Simulation summary

Within SOGGA11, MgCdZr₂Zn₂ (Imma) is found to have an E_form of -0.14 eV atom⁻¹.
Within MS-B86bl, GaAl3As2Sb2 (P3m1) is found to have an E_form of -0.27 eV atom⁻¹.